Simulation summary

rutile stannic oxide (P4_2/mnm), Nb–Zn complex (NbSn–ZnSn), charge +1, spin 1, about C1 symmetry, nucleus: Sn with 6 O at 2.03 to 2.08 Å, 4.7 Å from the atom with the most spin by HSE06 (remark: the isotropic part lacks core polarization) → Fermi contact term of the ¹¹⁹Sn hyperfine interaction 11.3 MHz, anisotropic ¹¹⁹Sn hyperfine coupling constant b (A∥ = a + 2b) 0.19 MHz